First-principles data

1. Zr2Br3Cl5 (space group P1): TPSS (remark: doubtful: it includes the strain energy of another functional's geometry) energy of mixing from ZrCl4 and ZrBr4 in the P2/c structure 0.342 meV/atom